{"formula": "NiYBC", "sg": "P4/nmm, #129", "case": "holes in the valence band", "xc": "r2SCAN with spin–orbit coupling", "remark": "The undoped crystal's own electrons and holes change the coefficient by 10 μV/K or more up to 10²¹ per cm³ at 300 K, up to 10²¹ at 600 K and up to 10²¹ at 900 K, and the second set's often at heavier doping and lower temperature too. Those values, of which some even have their sign reversed, hang on the overlap, and on giving electrons and holes the same relaxation time. r2SCAN can close a real gap. HSE06 gives these bands no gap", "Seebeck coefficient (1e+18 cm⁻³ doping, 300 K) [uV/K]": -5, "Seebeck coefficient (1e+19 cm⁻³ doping, 300 K) [uV/K]": -5, "Seebeck coefficient (1e+20 cm⁻³ doping, 300 K) [uV/K]": -5, "Seebeck coefficient (1e+21 cm⁻³ doping, 300 K) [uV/K]": -5}
{"formula": "pyrite-type IrO2", "xc": "r2SCAN", "mean CLTE (100 K) [ppm/K]": 1.1, "mean CLTE (200 K) [ppm/K]": 2.7, "mean CLTE (300 K) [ppm/K]": 3.9, "mean CLTE (400 K) [ppm/K]": 4.6, "mean CLTE (500 K) [ppm/K]": 5.0, "mean CLTE (700 K) [ppm/K]": 5.3, "measured": "IrO2 (P42/mnm): linear thermal expansion coefficient = 1.7 10⁻⁶/K (along c, 300 K)"}
{"formula": "ScFeTeO6", "sg": "P4_2nm, #102", "case": "T = 300 K", "xc": "r2SCAN+U", "median mean free path of heat-carrying phonons [nm]": 63, "median v_g of heat-carrying phonons [km s⁻¹]": 3.9, "κ-weighted median phonon relaxation time [ps]": 14}
{"formula": "MgZn2As2O8", "sg": "P2_1/c, #14", "case": "electron transport", "xc": "r2SCAN with spin–orbit coupling", "Seebeck coefficient (1e+18 cm⁻³ doping, 600 K) [uV/K]": -463, "Seebeck coefficient (1e+19 cm⁻³ doping, 600 K) [uV/K]": -268, "Seebeck coefficient (1e+20 cm⁻³ doping, 600 K) [uV/K]": -103}